Calculated properties

The initial uptake of MoCl5 with no inhibitor on uncovered Mo(110) vs. NH2/NH-terminated amorphous Si3N4 (4.3 and 4.3 per nm² respectively) (P_prec = 10 Pa) was studied in transition-state theory on r²SCAN+rVV10 (no better than guessing on published processes) (remark: this method missed its lab check on sticking probabilities; first steps on ideal surfaces, not a film's selectivity; one patch of a glass that a learned potential made; the slab has a lower form; this approach missed its lab check on selectivity; uptake on Mo(110) may be too high; uptake on Si3N4 may be too high), where its log10 of the Mo(110)/Si3N4 uptake rate ratio at 250 °C equals 0.0, its log10 of the Mo(110)/Si3N4 uptake rate ratio at 400 °C equals 0.1 and its log10 of the Mo(110)/Si3N4 uptake rate ratio at 550 °C equals 0.5.